crystal, symmetry, case, functional, remark, result
zincblende SiGe, -, "substitutional Ir impurity at the Si site, an ordered alloy, charge 0, spin 1/2, about C3v symmetry, nucleus: Si with 4 Ge at 2.40 Å, 7.78 Å from the atom with the most spin, mean of 3 alike", r²SCAN on HSE06 geometries, -, net spin within the atom's Voronoi cell 0.011 electrons
4H-SiC, -, "substitutional As impurity at the Si site complexed with a substitutional Sc impurity at the Si site, 4H polytype, charge +1, spin 1/2, on the hexagonal site of Si and the quasi-cubic site of Si, about Cs symmetry, nucleus: Si with 4 C at 1.86 to 1.90 Å, 1.88 Å from the atom with the most spin", r²SCAN on HSE06 geometries, -, net spin within the atom's Voronoi cell 0.002 electrons
monoclinic HfO2, P21/c, "Ca on Hf's site next to Nb on Hf's site, charge -2, spin 1/2, about C1 symmetry, nucleus: Nb with 7 O at 1.95 to 2.27 Å, part of the defect and with the most spin", PBEsol on HSE06 geometries, -, net spin within the atom's Voronoi cell 0.662 electrons
diamond cubic Si, Fd-3m, "In on Si's site next to S on Si's site, charge 0, spin 1/2, about C3v symmetry, nucleus: Si with 3 Si at 2.34 to 2.35 Å and 1 S at 2.39 Å, with the most spin, mean of 3 alike", r²SCAN on HSE06 geometries, probably depends on the cell's size, net spin within the atom's Voronoi cell 0.120 electrons
cubic Y2O3, -, "substitutional Si impurity at the Y site complexed with a substitutional Zr impurity at the Y site, charge +1, spin 1/2, on the Y site with 6 O at a mean 2.28 Å and the Y site with 6 O at a mean 2.28 Å, about C1 symmetry, nucleus: Zr with 6 O at 2.05 to 2.76 Å, part of the defect and with the most spin", r²SCAN on HSE06 geometries, this charge is never the stable one, net spin within the atom's Voronoi cell 0.443 electrons
Ge, -, "Bi substitutional complexed with a S substitutional, at the measured lattice, charge 0, spin 1/2, about Cs symmetry, nucleus: Ge with 3 Ge at 2.43 to 2.45 Å and 1 Bi at 2.72 Å, 6.18 Å from the atom with the most spin", DD-PBE0 on HSE06 geometries, this charge is never the stable one; sensitive to the k-mesh, net spin within the atom's Voronoi cell 0.022 electrons
cubic diamond (C), -, "Re substitutional, charge +1, spin 1, about Td symmetry, nucleus: C with 3 C at 1.51 Å and 1 Re at 1.85 Å, 1.85 Å from the atom with the most spin, mean of 4 alike", r²SCAN on HSE06 geometries, -, net spin within the atom's Voronoi cell 0.029 electrons
GaP, -, "substitutional Mg impurity at the Ga site complexed with interstitial H, charge -1, spin 1/2, about Cs symmetry, nucleus: P with 1 H at 1.55 Å, 3 Ga at 2.34 to 2.49 Å and 1 Mg at 2.49 Å, 2.49 Å from the atom with the most spin", DD-PBE0 on HSE06 geometries, this charge is never the stable one, net spin within the atom's Voronoi cell 0.146 electrons
GaN, -, "substitutional Mn impurity at the Ga site, charge +1, spin 3/2, about Cs symmetry, nucleus: Mn with 4 N at 1.87 to 1.91 Å, part of the defect and with the most spin", r²SCAN on HSE06 geometries, -, net spin within the atom's Voronoi cell 2.895 electrons
baddeleyite (ZrO2), -, "substitutional La impurity at the Zr site complexed with a substitutional Si impurity at the Zr site, charge 0, spin 1/2, about C1 symmetry, nucleus: Si with 4 O at 1.63 to 1.69 Å, part of the defect, 3.07 Å from the atom with the most spin", r²SCAN on HSE06 geometries, "a lower, rearranged state exists", net spin within the atom's Voronoi cell -0.002 electrons
hexagonal La2O3, P-3m1, "substitutional Si impurity at the La site complexed with the O self-interstitial, charge 0, spin 1/2, about C1 symmetry, nucleus: La with 7 O at 2.37 to 2.72 Å, 2.49 Å from the atom with the most spin", PBEsol on HSE06 geometries, this charge is never the stable one, net spin within the atom's Voronoi cell 0.022 electrons
HfSiO4, I41/amd, "Ti on Hf's site next to Y on Hf's site, charge 0, spin 1/2, about C1 symmetry, nucleus: Si with 4 O at 1.61 to 1.67 Å, 3.22 Å from the atom with the most spin", DD-PBE0 on HSE06 geometries, -, net spin within the atom's Voronoi cell -0.003 electrons
β-Si3N4, P63/m, "Cd on Si's site, charge 0, spin 1, about Cs symmetry, nucleus: Si with 4 N at 1.71 to 1.73 Å, 1.73 Å from the atom with the most spin, mean of 3 alike", DD-PBE0 on HSE06 geometries, -, net spin within the atom's Voronoi cell 0.001 electrons
HfZrO4, Pc, "Y on Zr's site next to interstitial H, polar orthorhombic phase, Hf and Zr in alternate (001) planes, charge -1, spin 1/2, about C1 symmetry, nucleus: O with 2 Hf at 2.13 to 2.28 Å and 2 Zr at 2.14 to 2.21 Å, 2.21 Å from the atom with the most spin", r²SCAN on HSE06 geometries, this charge is never the stable one, net spin within the atom's Voronoi cell 0.051 electrons
anatase TiO2, I41/amd, "Sc on Ti's site, charge 0, spin 1/2, about C2v symmetry, nucleus: Sc with 6 O at 2.03 to 2.24 Å, part of the defect, 2.24 Å from the atom with the most spin", r²SCAN on HSE06 geometries, "a lower, rearranged state exists", net spin within the atom's Voronoi cell -0.005 electrons
AlN, -, "substitutional Ti impurity at the Al site complexed with a substitutional Y impurity at the Al site, charge -1, spin 1, about Cs symmetry, nucleus: Ti with 5 N at 2.04 to 2.69 Å, part of the defect and with the most spin", r²SCAN on HSE06 geometries, -, net spin within the atom's Voronoi cell 1.450 electrons
MgO, -, "substitutional Pd impurity at the Mg site, charge +1, spin 1/2, about D4h symmetry, nucleus: Pd with 6 O at 2.05 to 2.21 Å, part of the defect and with the most spin", PBEsol on HSE06 geometries, -, net spin within the atom's Voronoi cell 0.550 electrons
tetragonal SrTiO3, I4/mcm, "Co on Ti's site, charge -1, spin 2, about C1 symmetry, nucleus: Ti with 6 O at 1.87 to 2.06 Å, 3.88 Å from the atom with the most spin", PBEsol on HSE06 geometries, the ground state is unsure; some of the distortion may be the host's own, net spin within the atom's Voronoi cell 0.018 electrons
rutile SnO2, P42/mnm, "Cd on Sn's site, charge +1, spin 3/2, about C1 symmetry, nucleus: Cd with 6 O at 2.11 to 2.31 Å, part of the defect, 2.3 Å from the atom with the most spin", hybrid DFT (HSE06), -, net spin within the atom's Voronoi cell 0.145 electrons; net s-electron spin within the atom's projector augmented-wave sphere -0.029 electrons; spin-up minus spin-down p occupation in the atom's PAW sphere -0.025 electrons; atomic d spin population ρ_d (PAW sphere) 0.187 electrons; N_f↑ − N_f↓ in the atom's PAW sphere 0.001 electrons